DFT results

Formula; System; Functional; Remark; Harmonic O-H stretching frequency [1/cm]; Bond length d(O-H) [Å]; H Bader charge [e]
interstitial hydrogen in amorphous InGaZnO4; hydroxyl form, q = +1, O bound to Ga/In at 1.87/2.33 Å, next-closest O to H 1.91 Å away; r2SCAN; "a learned potential made the glass; this method's wavenumbers just missed their lab check"; 3445; 0.981; 0.62